| compound | space group | functional | mean atomic volume [Å^3/atom] |
|---|---|---|---|
| Ni₃Cu | P4/mmm | r2SCAN | 10.7 |